zinc-blende ZnTe, $\mathrm{In_{Zn}}$ center by r²SCAN+rVV10 (remark: this charge state isn't settled) -> net atomic charge of In from Bader analysis, defect charge state +1 0.85 e, net atomic charge of In from Bader analysis, defect charge state -1 0.43 e
antipolar orthorhombic (Pbca) ZrO2 with Ce on 12.5% of the cation sites, with the dopants filling adjacent cation planes in turn, normal to the polar phase's b axis, stress-free, Zr28Ce4O64 cell by r²SCAN+rVV10 -> cell volume normalized per cation site 34.60 Å³
amorphous InGaZnO$_{4}$ cooled from the melt at 270 K/ps, In atom (bonded to 5 O; 3.71 Å from the defect) at interstitial H (charge +1; as a hydroxyl; nearest metals Zn at 2.5 Å, Ga at 2.6 Å, In at 2.6 Å, Zn at 2.9 Å and In at 3.1 Å) by LAK on r²SCAN geometries (remark: such values missed their lab check, which had only other elements; a learned potential made the glass) -> nuclear quadrupole interaction constant C_Q(¹¹⁵In) 217 MHz
gaseous BCl3(AsH3), name: (arsine)trichloroboron by ωB97M-V//ωB97X-D3(BJ) (remark: not checked against measurements; DFT may falsely share the charge between the ion's pieces) -> adiabatic ionization energy (cation is a weakly bound complex of fragments) 9.10 eV
aqueous [Ru(C$_{3}$H$_{2}$O$_{4}$)(H$_{2}$O)$_{4}$]⁺/[Ru(C$_{3}$H$_{2}$O$_{4}$)(H$_{2}$O)$_{4}$] redox couple, ligand, in any protonation state: malonate by ωB97M-V/C-PCM//B3LYP-D4 with no outer waters and a literature proton hydration energy (remark: the same calculation in ωB97M-V/SMD missed its lab check) -> standard reduction potential E° versus the standard hydrogen electrode 0.66 V
hexagonal CuSn$_{3}$Zr$_{5}$ in P6$_{3}$/mcm, DFT-r2SCAN optimised crystal structure by DFT-PBEsol -> v$_{F}$ (Fermi-surface average) 2.72 ×10⁵ m/s
Ru(chd)(CO)3 adsorbed on Ru(10-11), chd: 1,3-cyclohexadiene by detailed balance with unit sticking on rev-vdW-DF2 (remark: this method missed its lab check on binding energies; some starts fell apart, so it may be short-lived) -> log10 k$_{des}$ (s⁻¹) at 200 °C -28.7, log10 k$_{des}$ (s⁻¹) at 300 °C -20.2, log10 k$_{des}$ (s⁻¹) at 400 °C -14.3
amorphous Ga-Zn oxide (Ga:Zn = 5:1), Ga atom (neighbours O at 1.82, 1.84, 1.86 and 1.89 Å; nearest metal Ga at 2.84 Å; 2.54 Å from the defect) at interstitial H (charge 0; as H on metal; nearest metals Ga at 2.0 Å, Ga at 2.1 Å, Ga at 2.3 Å, Ga at 2.5 Å and Ga at 3.0 Å) by LAK on r²SCAN geometries (remark: a learned potential made the glass; this form is never the stable one in HSE06) -> local s spin magnetization inside the PAW sphere -0.002 electrons, p-electron spin moment of the atom within its PAW sphere -0.004 electrons, d component of the site-projected spin magnetisation (PAW sphere) -0.001 electrons
an isolated pair of neutral As and Ir atoms, lowest electronic state found, relative to the separate atoms by scalar-relativistic MP2 (remark: not checked against measurements; lacks spin-orbit coupling, which matters here) -> pair potential V(r) at r = 1.6 Å 5.349 eV, pair potential V(r) at r = 1.8 Å -2.381 eV, pair potential V(r) at r = 2 Å -4.786 eV
c-boron nitride, $\mathrm{v_{B}}$-$\mathrm{Ga_{B}}$ pair, lowest-energy state along the hop path by DFT-HSE06 (remark: not checked against measurements) -> Ω$_{rel}$ for q = -3 with E$_{F}$ at the valence-band maximum 13.2 Å³, relaxation volume ΔV$_{rel}$ of the -3 charge state, Fermi energy at the conduction band edge 11.6 Å³
gaseous CF3CH2OCF2CHF2, name: 1,1,2,2-tetrafluoroethyl 2,2,2-trifluoroethyl ether by ωB97M-V//ωB97X-D3(BJ) -> O 2p weight in the excess-electron MO of the fragmented anion 71 %, F 2p weight in the excess-electron MO of the fragmented anion 13 %, C 2p weight in the excess-electron MO of the fragmented anion 10 %, root-mean-square (RMS) radius of the attached electron's orbital in the fragmented anion 1.5 Å
amorphous SiO$_{2}$ surface bearing 4.1 OH groups per nm², reaction O-H* + (O)2BCl* → (O)3B* + HCl (later ligand exchange; following O-H* + BCl3 → O-BCl2* + HCl and then O-H* + O-BCl2* → (O)2BCl* + HCl; the grafted B is bonded to two O of the surface), 1.45 nm² surface cell by transition-state theory on ωB97M-V//r²SCAN+rVV10 (remark: r2SCAN+rVV10 missed its lab check on barriers; may be largely strain; one patch of a glass that a learned potential made) -> log10 of the rate constant in s⁻¹ from the start of the path at 100 °C -12.7, log10 of the rate constant in s⁻¹ from the start of the path at 200 °C -7.4, log10 of the rate constant in s⁻¹ from the start of the path at 300 °C -4.0, log10 of the rate constant in s⁻¹ from the start of the path at 400 °C -1.6
breaking of the Si–Cl bond in SiCl(OH)$_{2}$-Cl by aqueous OH⁻, adduct-free direct pathway, 1 M etchant, 3 added explicit waters by LC-ωPBE-D3(BJ)/SMD//B3LYP-D4 (remark: this method missed its lab check; the change with temperature is unreliable) -> common logarithm of the transition-state theory (TST) rate per bond per second in 1 molar etchant at 80 °C 5.3
boron-doped Ga$_{0.75}$Sc$_{0.25}$N, rocksalt phase, doping level 4.17% of cation sites, relaxed lattice parameters and positions (zero stress), one Ga$_{34}$Sc$_{12}$B$_{2}$N$_{48}$ SQS, no configurational averaging by r²SCAN+rVV10 -> cell volume normalized per cation site 19.88 Å³
Si dangling bond back-bonded to two Si and one O near the HfSiO$_{4}$/Si(001) interface, 0.6 Å into the Si from interface 2, the lower (001) face of Si against HfSiO4, total charge +1, reaction: Si-H + H in a bond of the channel → bare Si + H2 by DFT-r2SCAN (remark: one path at one site in one model; only H's modes are counted; the same calculation in HSE06 missed its lab check) -> zero-point energy of the transition state minus that of the reactant state, with hydrogen -0.136 eV, ZPE correction to the forward barrier (D) -0.096 eV, zero-point contribution to the barrier of the back reaction with hydrogen -0.100 eV, ZPE(transition state) − ZPE(final state) for deuterium -0.071 eV, change in reaction energy due to zero-point energy, for hydrogen -0.035 eV, ΔZPE of reaction for D -0.025 eV
amorphous multicomponent oxide with In, Ga and Zn cations in a mole ratio of 5:1:3, Zn atom (bonded to 4 O; 3.88 Å from the defect) at an O vacancy (charge +2; the missing O was bonded to 3 In and 1 Ga; nearest metals In at 2.3 Å, In at 2.3 Å, Ga at 2.5 Å, In at 2.6 Å and In at 3.4 Å) by LAK on r²SCAN geometries (remark: such values missed their lab check; a learned potential made the glass; the sign means little, as η is near 1) -> zinc-67 quadrupolar coupling C_Q -12.3 MHz
pristine TiN(100), reaction C6H9* + H2O → hexyne + OH* at a full inhibitor layer of 3-hexyne (bound by hexyne → C6H9* + ½ H2; 2.8 per nm²), 1.78 nm² supercell by r²SCAN+rVV10 -> d$_{TS}$(H–C) of the bond formed in the reaction 1.52 Å, O–H separation at the saddle point for the bond that breaks 1.14 Å, smallest of the 3 scissile carbon–titanium bond distances at the transition state 2.56 Å, longest of the 3 scissile C–Ti bond lengths in the TS geometry 2.72 Å, lower limit of the transition-state imaginary frequency 665 1/cm, ΔE$_{ZPE}$ of the transition state with respect to the isolated reactants -0.01 eV
α-AlF$_{3}$(01-12) carrying one AlF$_{3}$ adspecies, ligand transfer F* + HBr → Br* + HF, which hands Br to the added Al atom (originally bonded to 5 F), 1.92 nm² surface cell by transition-state theory on HSE06-D3(BJ)//r²SCAN+rVV10 (remark: r2SCAN+rVV10 missed its lab check on barriers; the barrier may be largely the molecule's release from another site) -> log10 r (r in s⁻¹ per free site) from the gas phase at 1 Torr, 150 °C -5.0, log10 r (r in s⁻¹ per free site) from the gas phase at 1 Torr, 250 °C -3.5, log10 r (r in s⁻¹ per free site) from the gas phase at 1 Torr, 350 °C -2.6, log10 k (k in s⁻¹) at 150 °C, starting from the adsorbed state -4.7, log10 k (k in s⁻¹) at 250 °C, starting from the adsorbed state -1.2, log10 k (k in s⁻¹) at 350 °C, starting from the adsorbed state 1.1
P21/c HfO$_{2}$ with 3.12% of the cations replaced by In and 3.12% by Ta, relaxed lattice parameters and positions (zero stress), one Hf$_{30}$InTaO$_{64}$ SQS, no configurational averaging by r²SCAN+rVV10 -> effective coordination number of indium 6.6, average length of bonds to In 2.189 Å, effective coordination number of hafnium 6.7, average length of bonds to Hf 2.125 Å, effective coordination number of tantalum 6.6, average length of bonds to Ta 2.043 Å
P-for-Ta substitution in amorphous Ta$_{4}$N$_{5}$, mean of the per-site values by PBEsol on r²SCAN geometries (remark: not checked against measurements; a learned potential made the glass; sites were chosen for an easy hop of the host's atom) -> hopping barrier to a neighbouring vacant Ta site 0.96 eV
amorphous multicomponent oxide with In, Ga and Zn cations in a mole ratio of 4:2:3, O atom (bonded to 2 In, 1 Ga and 1 Zn; to 3 In and 1 Zn without the defect; 2.10 Å from the defect) at an O vacancy (charge +2; the missing O was bonded to 1 Ga and 2 Zn; nearest metals Zn at 2.0 Å, Ga at 2.1 Å, Zn at 2.3 Å, In at 3.5 Å and Ga at 3.6 Å) by LAK on r²SCAN geometries (remark: such values missed their lab check; a learned potential made the glass) -> ¹⁷O quadrupolar coupling constant C_Q 3.10 MHz
substitutional Cl on the O site in amorphous Ga-Zn-O (Ga:Zn = 2:1), O site originally coordinated by two Ga at 1.85 and 2.03 Å and two Zn at 2.12 and 2.15 Å by DFT-HSE06 (remark: a learned potential made the glass; not checked against measurements; one site in one model) -> ΔE$_{rxn}$ of O vacancy filling (½Cl$_{2}$ reference, charge 0 → +1, E$_{F}$ = E$_{C}$, negative when favored) -1.71 eV, ΔE$_{rxn}$ of O vacancy filling (½Cl$_{2}$ reference, charge +2 → +1, E$_{F}$ = E$_{C}$, negative when favored) -2.40 eV
gaseous TaCl5(CO), name: carbonylpentachlorotantalum by ωB97X-D3(BJ) -> max. bond angle Cl-Ta-Cl 160 degrees
a-Al$_{2}$O$_{3}$ with an OH site density of 7.2 sites/nm², reaction [C6H4N3]* + Mo(CO)6 → [C6H4N3]Mo(CO)5* + CO at a full inhibitor layer of benzotriazole (bound by benzotriazole + OH* → C6H4N3* + H2O; 3.6 per nm²), 1.11 nm² supercell by HSE06-D3(BJ)//r²SCAN+rVV10 (remark: not checked against measurements; one patch of a glass that a learned potential made; the slab has a lower form) -> transition-state energy referenced to the reactants at infinite separation 1.19 eV, reaction barrier from the adsorbed state 1.83 eV, reaction energy to the adsorbed products, relative to the separated reactants 0.31 eV, ΔE, separated reactants → separated products 0.51 eV